First-principles data

Crystal & Space group & System & Method & Remark & ¹⁴N isotropic hyperfine coupling constant [MHz] & Dipolar hyperfine coupling T of ¹⁴N (A∥ = A$_{iso}$ + 2T) [MHz] & ¹⁴N nuclear quadrupole coupling constant [MHz] & Voronoi spin population of the atom [electrons] \\
\hline
AlN (aluminum nitride) & - & Sr replacing Al, charge +1, spin 1, about Cs symmetry, nucleus: N with 3 Al at 1.90 to 1.94 Å and 1 Sr at 2.30 Å, with the most spin, mean of 2 alike & DD-PBE0 on HSE06 geometries & - & 12.0 & 18.1 & 5.06 & 0.765 \\
wurtzite GaN & P63mc & Mn on Ga's site next to interstitial F, charge +2, spin 1/2, about Cs symmetry, nucleus: N with 1 Mn at 1.56 Å and 1 Ga at 2.03 Å, 1.56 Å from the atom with the most spin & PBEsol on HSE06 geometries & may be spin-contaminated & -4.83 & -5.87 & 3.54 & -0.067 \\
h-BN & P63/mmc & vacancy of B, at the measured lattice, charge 0, spin 1/2, about C2v symmetry, nucleus: N with 3 B at 1.45 to 1.46 Å, 4.42 Å from the atom with the most spin, mean of 2 alike & DD-PBE0 on HSE06 geometries & may be spin-contaminated & -11.8 & -2.46 & 0.47 & -0.039 \\